Computed values

orthorhombic Sc2PbZrO6 (space group #31)
functional: r²SCAN+rVV10
electron band mass: 5.23 m₀